Ca2LaRuO6 (Pc)
functional: r2SCAN
net spin moment: 0.0 μB/atom

tetragonal AcNi2B2 (I4/mmm)
functional: PBEsol
formation energy: -0.3 eV/atom